{"formula": "CuGaO₃ (copper gallium oxide)", "sg": "Ibca", "xc": "r2SCAN meta-GGA", "maximum local magnetic moment [Bohr magnetons]": 0.97, "magnetisation μ0M [T]": 0.00, "energy advantage of parallel spin alignment over the best alternative arrangement [meV per magnetic atom]": -66}
{"formula": "V-Ni-In compound VNi₉In₂", "sg": "P4/mmm", "xc": "r2SCAN meta-GGA", "maximum local magnetic moment [Bohr magnetons]": 0.37, "magnetisation μ0M [T]": 0.12, "absolute spin polarisation at the Fermi level [%]": 43}